First-principles data

With r²SCAN, we obtain for EuMg6In2 (P4/mmm) a formation enthalpy of -0.20 eV atom⁻¹.
With DFT-LDA, we obtain for hexagonal Ta<sub>2</sub>GeB (P6<sub>3</sub>/mmc, hexagonal) a formation enthalpy of -0.55 eV atom⁻¹.
With r²SCAN, we obtain for tetragonal MgWPd<sub>6</sub> (P4/mmm, tetragonal) a formation enthalpy of -0.30 eV atom⁻¹.
Calculations on cubic BaSrZnWO<sub>6</sub> (F-43m, cubic) with r²SCAN yield a formation enthalpy of -2.69 eV atom⁻¹.
With DFT-LDA, we obtain for monoclinic Pb<sub>2</sub>CdSnSe<sub>4</sub> (P2/m, monoclinic) a formation enthalpy of -0.45 eV atom⁻¹.
With r²SCAN+D3(BJ), we obtain for BaSr3CaO5 (Cm) (remark: doubtful: it includes the strain energy of another functional's geometry) a formation enthalpy of -3.01 eV atom⁻¹.
With PET-OMAD-S (machine-learned potential), we obtain for orthorhombic Mo<sub>2</sub>PdIr<sub>5</sub> (Amm2, orthorhombic) a formation enthalpy of -0.25 eV atom⁻¹.
With r²SCAN, we obtain for orthorhombic Ca<sub>4</sub>Ir<sub>2</sub>Pt<sub>2</sub>C<sub>3</sub>N (Fmmm, orthorhombic) a formation enthalpy of -0.48 eV atom⁻¹.
With PET-MAD-S 1.6 (machine-learned potential), we obtain for tetragonal Mo<sub>2</sub>Si (I4/mmm, tetragonal) a formation enthalpy of -0.20 eV atom⁻¹.
With r²SCAN+D3(BJ)-ATM, we obtain for monoclinic MgAl<sub>2</sub>Se<sub>3</sub>S (Cm, monoclinic) a formation enthalpy of -1.21 eV atom⁻¹.
Calculations on wurtzite BeSe (P63mc) with PET-MAD-S 1.6+D3(BJ) (machine-learned potential) yield a formation enthalpy of -0.92 eV atom⁻¹.
Calculations on half-Heusler HfIrBi (F-43m, cubic) with RPA@r²SCAN yield a formation enthalpy of -0.66 eV atom⁻¹.
Calculations on monoclinic Ca<sub>4</sub>Zn<sub>2</sub>SbAsBi<sub>2</sub> (Cm, monoclinic) with PET-OMAD-S (machine-learned potential) yield a formation enthalpy of -0.78 eV atom⁻¹.
With vdW-DF-C09, we obtain for AuIrSe2 (R-3m) a formation enthalpy of 0.07 eV atom⁻¹.
Calculations on YNiSi (P4/nmm) with BEEF-vdW yield a formation enthalpy of -0.77 eV atom⁻¹.
With GGA-PBEsol, we obtain for tetragonal Lu<sub>3</sub>GaAlN<sub>5</sub> (I4mm, tetragonal) a formation enthalpy of -1.25 eV atom⁻¹.
Calculations on hexagonal ScIn<sub>2</sub>GaO<sub>6</sub> (P-6m2, hexagonal) with WC (remark: doubtful: it includes the strain energy of another functional's geometry) yield a formation enthalpy of -2.16 eV atom⁻¹.
Calculations on AgAlO2 (P3m1) with r²SCAN+D3(BJ) yield a formation enthalpy of -2.15 eV atom⁻¹.
Calculations on orthorhombic CdGePBi (I2<sub>1</sub>2<sub>1</sub>2<sub>1</sub>, orthorhombic) with PET-OMat-S+D3(BJ) (machine-learned potential) yield a formation enthalpy of 0.14 eV atom⁻¹.
Calculations on Ta3TiW4 (P4/mmm) with DFT-LDA yield a formation enthalpy of -0.07 eV atom⁻¹.
Calculations on CuZrGe (I4/mmm) with PBEsol+SOC (remark: doubtful: it includes the strain energy of another functional's geometry) yield a formation enthalpy of -0.66 eV atom⁻¹.
Calculations on orthorhombic AsAlNP (P222<sub>1</sub>, orthorhombic) with r²SCAN yield a formation enthalpy of -0.11 eV atom⁻¹.
With r²SCAN, we obtain for hexagonal Cu<sub>2</sub>Zn<sub>4</sub>AlSi (P-6m2, hexagonal) a formation enthalpy of 0.07 eV atom⁻¹.
With optB88-vdW, we obtain for AgGeTaO5 (C2/c) (remark: doubtful: it includes the strain energy of another functional's geometry) a formation enthalpy of -2.09 eV atom⁻¹.
Calculations on orthorhombic Mg<sub>3</sub>Rh<sub>2</sub>Ir (Cmmm, orthorhombic) with PET-OMat-S (machine-learned potential) yield a formation enthalpy of -0.37 eV atom⁻¹.
With SCAN, we obtain for trigonal AgAs (P-3m1, trigonal) (remark: doubtful: it includes the strain energy of another functional's geometry) a formation enthalpy of 0.18 eV atom⁻¹.
Calculations on Ba2CrVSO5 (I4mm) with LAK (remark: not the ground state; doubtful: it includes the strain energy of another functional's geometry) yield a formation enthalpy of -2.49 eV atom⁻¹.
Calculations on orthorhombic SrCa<sub>3</sub>Te<sub>2</sub>S<sub>2</sub> (Cmmm, orthorhombic) with GGA-PBEsol yield a formation enthalpy of -1.84 eV atom⁻¹.
Calculations on tetragonal Sr<sub>2</sub>IrAuC (P4/mmm, tetragonal) with DFT-LDA (remark: doubtful: it includes the strain energy of another functional's geometry) yield a formation enthalpy of -0.32 eV atom⁻¹.
Calculations on PtCuPS2 (Cmc21) with GGA-PBEsol yield a formation enthalpy of -0.53 eV atom⁻¹.
Calculations on GaSn2 (C2/m) with PET-OMat-S (machine-learned potential) yield a formation enthalpy of 0.06 eV atom⁻¹.
With r²SCAN, we obtain for BaSr2Mg (P4mm) a formation enthalpy of -0.03 eV atom⁻¹.